{"compound": "Pt2PdGe4", "space_group": "R-3m", "system": "(10-11) surface, 10.2 Å film", "method": "HSE06", "electron work function [eV]": 4.73}
{"compound": "Li₂TiO₃", "space_group": "C2/c", "method": "HSE06", "calculated largest Eg near the Fermi energy [eV]": 4.055, "calculated HOMO-LUMO gap [eV]": 4.055}
{"compound": "HgTeSe₂", "space_group": "C2/m", "system": "isolated sheet, 1 layer", "method": "G0W0+BSE", "EB of the lowest-lying direct exciton [eV]": 0.779, "excitation energy of the lowest-lying bright excitonic state [eV]": 2.464}
{"compound": "Ba₇SrGe₄As₈", "space_group": "P1", "method": "PET-OMAD-S (machine-learned potential)", "bulk modulus K [GPa]": 36}
{"compound": "ScPt₆Al", "space_group": "P4/mmm", "system": "neutral Al_{Sc} defect, 32-atom cell, from the pure elements", "method": "r2SCAN+SOC", "remark": "doubtful: it includes the strain energy of another functional's geometry", "energy of formation [eV]": 1.73}
{"compound": "Te3Se4", "space_group": "C2/m", "system": "neutral Se-on-Te antisite (site 1 of 2), 35-atom cell, Te-rich", "method": "r2SCAN+D3(BJ)-ATM", "remark": "doubtful: it includes the strain energy of another functional's geometry", "energy of formation [eV]": 0.09}
{"compound": "WMoRu₆", "space_group": "P3̄m1", "system": "(101̄1)-oriented surface, 8.3 Å film", "method": "HSEsol", "calculated band gap Eg [eV]": 0.00}
{"compound": "NiTa₂S₆", "system": "neutral V_{S} defect (next to 1 Ni and 2 Ta) in a sheet, 27-atom cell, from the pure elements", "method": "SOGGA", "remark": "doubtful: it includes the strain energy of another functional's geometry", "energy of formation [eV]": 2.54}
{"compound": "Mo₂Ru₃Ni", "space_group": "P6̄m2", "system": "(112̄0)-oriented surface, 6.8 Å film", "method": "PBEsol", "density of states within about 0.2 eV of the Fermi energy [states/eV per atom]": 1.107, "spin polarization near the Fermi level [%]": -5.72, "largest on-site spin moment [μ_B]": 0.315}
{"compound": "Ba3Sr3SnGeO2", "space_group": "R-3m", "method": "r2SCAN", "C44 [GPa]": 32.98, "Poisson's ratio (Voigt–Reuss–Hill average)": 0.202, "isotropic aggregate VP [km s⁻¹]": 4.186, "aggregate shear-wave velocity VS [km s⁻¹]": 2.558, "Debye temperature (elastic) [K]": 273.1}
{"compound": "HgGaAlTe₄", "space_group": "I4̄", "system": "Ag_{Hg} defect, 1 in 5", "method": "r2SCAN", "calculated largest Eg near the Fermi energy [eV]": 1.556, "calculated HOMO-LUMO gap [eV]": 0.000}
{"compound": "AuCu8", "space_group": "I4/mmm", "system": "(110) surface, 10.9 Å film", "method": "r2SCAN+SOC", "remark": "doubtful", "density of states within about 0.2 eV of the Fermi energy [states/eV per atom]": 0.340}